Computed values

tetragonal magnesium difluoride, Wᵢ by DD-RSH-CAM (remark: a lower state may be missing; spin-orbit coupling matters here, and is left out; less sure for a partly filled d or f shell; a charge may not be stable; the host's gap may be too wide; this method missed its lab check) -> transition level above valence band (+3/+2) 9.87 eV, transition level below conduction band (+3/+2) 4.35 eV, transition level above valence band (+2/+1) 9.88 eV, transition level below conduction band (+2/+1) 4.34 eV
substitutional Zr on the Cu sublattice at the Σ5 (310)/[001] STGB in θ-CuAl₂, Γ = 1/0.91 atoms/nm² by GGA-PBEsol (remark: not checked against measurements; a lower, rearranged form isn't counted; may depend strongly on the coverage) -> Rice-Wang change in the work of separation per solute atom (negative if embrittling) (solute at its most stable site on either fracture surface) -0.30 eV
gas-phase ion-pair formation e⁻ + Hf(NMe2)3(OAc) → Hf(NMe2)2(OAc)⁺ + NMe2⁻ + e⁻ by B2GP-PLYP-D3(BJ)//ωB97X-D3(BJ) (remark: not checked against measurements) -> thermochemical threshold energy at 0 K 8.61 eV
amorphous oxide with a metal composition of In:Ga:Zn = 5:1:3, Zn atom (bonded to 4 O; 3.82 Å from the defect) at an O vacancy (charge +2; the missing O was bonded to 3 In and 1 Zn; nearest metals Zn at 2.2 Å, In at 2.4 Å, In at 2.5 Å, In at 2.6 Å and In at 3.0 Å) by r²SCAN (remark: such values missed their lab check; a learned potential made the glass) -> quadrupole coupling C_Q of ⁶⁷Zn -20.0 MHz, field-gradient asymmetry η 0.47
Mg6 cluster on Ir(111), without surface reaction by RPBE (remark: the same calculation in r2SCAN+rVV10 missed its lab check) -> energy of the heaped or upright form less the flat-lying form 1.05 eV
alpha-Al2O3 (R-3c), Ta on Al's site, charge -3, spin 1/2, about C1 symmetry, nucleus: O with 3 Al at 1.75 to 1.89 Å and 1 Ta at 2.10 Å, 2.1 Å from the atom with the most spin by PBEsol on HSE06 geometries (remark: this charge is never the stable one) -> isotropic ¹⁷O hyperfine coupling a 0.45 MHz, axial ¹⁷O hyperfine coupling b (A∥ = a + 2b) -7.74 MHz, quadrupole coupling eQVzz/h of ¹⁷O 2.53 MHz, net spin on the atom (in its Voronoi cell) 0.068 electrons
clean Cu(100), surface Cu atom (bonded to 8 Cu, and to O of the adsorbate; 0.1 Å above the adsorbate-free surface's top heavy atom; one of 3 alike) beside intact adsorbed MoO2Cl2, adsorption density 0.99 nm⁻² by r2SCAN ΔSCF on r2SCAN+rVV10 geometries (remark: its lab check passed, but had no case like this; at best metastable, as a reacted form is lower) -> core-level Cu 2p3/2 binding energy (from the Fermi level, calibrated to one measured line) 932.52 eV, core-level Cu 2p3/2 binding-energy shift (relative to the substrate's own line) -0.28 eV, initial-state part of the Cu 2p3/2 shift (relative to the substrate's own line) -0.37 eV, final-state (screening) part of the Cu 2p3/2 shift (relative to the substrate's own line) 0.09 eV
calcium-doped Hf₀.₇₅Zr₀.₂₅O₂ in the polar Pca2_1 phase, Ca on 3.12% of cation sites with compensating V_O on 1.56% of O sites, stress-free boundary conditions, one quasirandom Hf₂₃Zr₈CaO₆₃ simulation cell, whole-cell polarization switching that swaps polar and spacer layers by r²SCAN (remark: not checked against measurements) -> energy of the reversed state relative to the start, with the dopants left in place 17.3 meV per formula unit, spontaneous polarization (half the charge switched along c) 47.7 μC/cm²
amorphous In-Ga-Zn oxide (In:Ga:Zn = 4:1:1), O atom (bonded to 4 In and 1 Zn; 3.19 Å from the defect) at an O vacancy holding one H (charge +1; as H on metal; the missing O was bonded to 4 In; nearest metals In at 2.1 Å, In at 2.2 Å, In at 2.3 Å, In at 2.8 Å and In at 3.8 Å) by LAK on r2SCAN geometries (remark: such values missed their lab check; a learned potential made the glass; the sign means little, as η is near 1) -> quadrupole coupling C_Q of ¹⁷O 1.05 MHz
intermediate species in the gas-phase formation of Co(SiClF₂)Cl from CoCl₂ and SiF₂ via insertion, quartet, with both the old and the new bonds by ωB97M-V//ωB97X-D3(BJ) (remark: not checked against measurements) -> enthalpy at 298 K relative to the separated reactants -72.2 kJ/mol
Mn diffusion along the Σ7 (21-30)[0001] symmetric tilt grain boundary in hcp Ru by GGA-PBEsol (remark: the same calculation in r2SCAN missed its lab check) -> segregation energy from its most stable site in bulk Ru (negative if bound) -0.16 eV
α-cristobalite SiO₂(101) with a single-silanol density of 4.9 nm⁻², band of the Si-O stretch of OH bonded to Si (mixed with the motion of the slab's own bonds; bend of OH bonded to Si; 2 modes per cell) at the reacting site before the step O-SiMe3* + InMe3 → O-InMe2* + SiMe4 (earlier: SiMe3(NMe2) binds at O-H and loses NMe2 as HNMe2), simulation cell of 1.6 nm² by r2SCAN+rVV10 (remark: such values missed their lab check in r2SCAN+rVV10) -> harmonic wavenumber (intensity-weighted mean) 971 cm-1, harmonic wavenumber with D in place of H 939 cm-1
the aqueous cleavage of the Si-N bond of Si(OSi(OH)3)(OH)2-NHSiH3 (a cluster model of nitride with silica on it) by F⁻ with NH4⁺, 3 further explicit waters, etchant at 1 mol/L, its parts already together, associative path by ωB97M-V/C-PCM//B3LYP-D4 (remark: this method missed its lab check; ωB97M-V's Si-N barriers are far below those from measured etch rates) -> Gibbs energy barrier at 25 °C (largest rise from the reactants or any minimum reached first) 35.6 kJ/mol, log10 of the Eyring rate per bond in s⁻¹ (25 °C, 1 mol/L of preassociated etchant) 6.5
gaseous AlH2(NCO), name: dihydrido(isocyanato)aluminium by G0W0@ωB97X-D3(BJ)//ωB97X-D3(BJ) (remark: not checked against measurements) -> binding energy of occupied level 2 (counted from the highest, with levels of like energy grouped) 11.6 eV, binding energy of occupied level 3 (counted from the highest, with levels of like energy grouped) 12.3 eV, binding energy of occupied level 4 (counted from the highest, with levels of like energy grouped) 13.9 eV, binding energy of occupied level 5 (counted from the highest, with levels of like energy grouped) 15.9 eV, binding energy of occupied level 6 (counted from the highest, with levels of like energy grouped) 17.1 eV, binding energy of occupied level 7 (counted from the highest, with levels of like energy grouped) 18.7 eV
N₂ on MeCp-covered Rh(111) (MeCp coverage 1.9 nm⁻²), A = 1.57 nm² by r2SCAN+rVV10//rev-vdW-DF2 (remark: the same calculation in rev-vdW-DF2 missed its lab check on clean surfaces; the slab's lower magnetic state isn't used; the clean surface's cell may differ in width) -> change in adsorption energy from the clean surface (positive if weaker) 0.01 eV
hydroxylated monoclinic HfO2(-111), with 2.3 terminal OH and 2.3 bridging OH per nm², band of the Hf-O stretch of OH bonded to two Hf (one mode per cell) at the reacting site after the step O-MoF5* + H2O → O-MoF4(OH)* + HF (earlier: MoF6 binds at O-H and loses F as HF), 1.3 nm² cell by r2SCAN+rVV10 (remark: other bonds also changed, which the equation doesn't show; the product may have lower forms) -> mean length of the stretching bonds 2.099 Å, Cartesian force constant between the bond's two atoms (along the bond) 8.5 eV/Å²
HBr/AlN(101̄0)-(OH,H) with one OH on every top Al and one H on every top N, coverage 1.08 per nm², reacted: split into Br (unbound) and H (on O), 1 Br-H bond opened by RPBE-D3//r2SCAN+rVV10 (remark: not checked against measurements; the surface is metastable, as it has a lower form; other products may be lower) -> reactive adsorption energy from the gas (negative if exothermic) -0.74 eV
bulk AlP (F-43m) in which Te substitutes for 6.25% of the P (N_Te = 1.5×10²¹ cm⁻³), neutral dopants in a periodic supercell, undoped r2SCAN lattice parameters, without SOC by TASK on r2SCAN geometries (remark: not checked against measurements) -> shift of the valence band edge on doping (aligned at the host's cores) -0.075 eV, spectral weight kept by the valence band edge 99 %, share of the valence band edge on Te 8.0 %, shift of the conduction band edge on doping (aligned at the host's cores) -0.166 eV, spectral weight kept by the conduction band edge 99 %, share of the conduction band edge on Te 4.2 %
bare, unpassivated NiSi(010) (space group No. 62, Pnma setting, b shortest), C atom (bonded to H, 2 C and Ru; one of 5 alike) of intact adsorbed RuCp2, adsorption density 0.89 nm⁻² by RPBE ΔSCF on r2SCAN+rVV10 geometries (remark: not checked against measurements; the thin slab distorts; the surface is metastable, as it has a lower form; partly dissociated, with a bond stretched by over 18%) -> core-level C 1s binding-energy shift (relative to C bonded to H, 2 C and Ru in gaseous RuCp2, after adding the adsorbate-free surface's work function) -0.60 eV
complexation equilibrium [Bi(NO₃)(H₂O)₇]²⁺ + NO₃⁻ ⇌ [Bi(NO₃)₂(H₂O)₄]⁺ + 3 H₂O in water, ligand, in any protonation state: nitrate by ωB97M-V/SMD//B3LYP-D4 with 12 explicit outer waters (remark: this method missed its lab check; the method's mean absolute error on like measurements is 2.5 log units; a species often fell apart among outer waters; a structure keeps a stray imaginary mode) -> log10 of the binding constant at 25 °C 2.5, standard Gibbs energy of reaction at 25 °C -14.3 kJ/mol
W(110)-(2×1) with 0.5 ML of O in threefold hollow sites, O atom (in CH2O; bonded to H and C; donating an H bond to O) of reacted HCOOH (split into CH2O (on W) and O (on W)), adsorption density 0.88 nm⁻² by r2SCAN on r2SCAN+rVV10 geometries (remark: other products may be lower) -> Bader charge of O (ground state) -1.22 e, Bader charge of O (with the core hole, counting its charge) -0.96 e, adsorbate's gain of Bader electrons with the core hole (which overstates the charge transfer) 0.77
the aqueous cleavage of the Ge-O bond of Ge(SiH3)3-OH (a cluster model of SiGe) by F⁻, 3 further explicit waters, etchant at 1 mol/L, an alternative to the lowest path found, associative path by LC-ωPBE-D3(BJ)/SMD//B3LYP-D4 (remark: this method missed its lab check; rough, as a constrained structure stands in for a saddle) -> Gibbs energy barrier at 25 °C (largest rise from the reactants or any minimum reached first) 88.1 kJ/mol
As2Se3 (C2/m), Bi on Se's site, on the 4i site with 3 As neighbours at a mean 2.58 Å by DD-RSH-CAM (remark: spin-orbit coupling matters here, and is left out; a charge may not be stable; this method missed its lab check) -> transition level above valence band (+3/+1) 0.13 eV, transition level below conduction band (+3/+1) 0.81 eV
a free-standing (110) film of 12 cation layers cut from anatase (I41/amd) TiO2, with 1 HF taken up on each face per 25 Å² cell by r2SCAN+rVV10 (remark: not checked against measurements) -> mean bond length of OH bound to 2 cations (at the surface) 1.98 Å, mean Bader charge of OH bound to 2 cations (at the surface) -0.59 e
elementary step Mo(C₆H₆)₂(ads) → Mo(cyclo[CCHCHCHCHCH])(C₆H₆)(ads) + H(ads) on Mo(321) precovered with 1.2 C₆H₆ nm⁻², A = 1.67 nm² by RPBE//rev-vdW-DF2 (remark: DFT didn't follow the whole path) -> energy of the transition state relative to the gas-phase reactant -0.47 eV
zircon-type ZrSiO₄, Cu_Zr by HSE (remark: this method missed its lab check) -> highest stable charge 1 e, lowest stable charge -3 e
amorphous oxide with a metal composition of In:Ga:Zn = 3:1:1, O atom (bonded to 2 In and 2 Zn; 3.25 Å from the defect) at interstitial H (charge +1; as a hydroxyl; nearest metals In at 2.5 Å, Ga at 2.6 Å, Zn at 2.6 Å, In at 2.6 Å and In at 2.7 Å) by LAK on r2SCAN geometries (remark: such values missed their lab check; a learned potential made the glass) -> quadrupole coupling C_Q of ¹⁷O 2.27 MHz
a-InGaZnO₄ (6.9 OH/nm²), N atom (in C4H13N2OZr; bonded to 2 C and Zr) of the adsorbed product of the step O-Zr(NMe2)3* + H2O → O-Zr(NMe2)2(OH)* + HNMe2 (earlier: Zr(NMe2)4 binds at O-H and loses NMe2 as HNMe2), adsorption density 0.86 nm⁻² by HSE06 ΔSCF on r2SCAN+rVV10 geometries (remark: its lab check passed, but had no case like this; one small patch, and a learned potential made the glass; the surface is metastable, as it has a lower form; the product may have lower forms) -> core-level N 1s binding energy (from the vacuum level of the adsorbate-free surface, calibrated to one measured line) 402.62 eV
gaseous Si(OMe)3(OiPr), name: isopropoxytrimethoxysilane by G0W0@ωB97X-D3(BJ)//ωB97X-D3(BJ) -> binding energy of occupied level 7 (counted from the highest, with levels of like energy grouped) 12.9 eV, binding energy of occupied level 8 (counted from the highest, with levels of like energy grouped) 13.2 eV, binding energy of occupied level 9 (counted from the highest, with levels of like energy grouped) 13.7 eV, binding energy of occupied level 10 (counted from the highest, with levels of like energy grouped) 13.9 eV, binding energy of occupied level 11 (counted from the highest, with levels of like energy grouped) 15.0 eV, binding energy of occupied level 12 (counted from the highest, with levels of like energy grouped) 15.2 eV
zinc blende BeO, at its own relaxed lattice constants by GGA-PBEsol (remark: not checked against measurements) -> energy relative to the wurtzite phase 13.4 meV per formula unit
magnesium monoxide, nearest-neighbor Ti_Mg–Al_Mg pair, charge +1, spin 1, about C2v symmetry, nucleus: O with 5 Mg at 2.08 to 2.12 Å and 1 Ti at 2.14 Å, 2.14 Å from the atom with the most spin, mean of 2 alike by PBEsol on HSE06 geometries (remark: the sign means little, as η is near 1) -> quadrupole coupling eQVzz/h of ¹⁷O -0.51 MHz
gaseous SiH(NHtBu)2, name: bis(tert-butylamido)hydridosilicon by G0W0@ωB97X-D3(BJ)//ωB97X-D3(BJ) (remark: not checked against measurements) -> binding energy of occupied level 19 (counted from the highest, with levels of like energy grouped) 17.1 eV, binding energy of occupied level 20 (counted from the highest, with levels of like energy grouped) 18.3 eV, binding energy of occupied level 21 (counted from the highest, with levels of like energy grouped) 18.7 eV, binding energy of occupied level 22 (counted from the highest, with levels of like energy grouped) 22.3 eV, binding energy of occupied level 23 (counted from the highest, with levels of like energy grouped) 24.1 eV, binding energy of occupied level 24 (counted from the highest, with levels of like energy grouped) 27.2 eV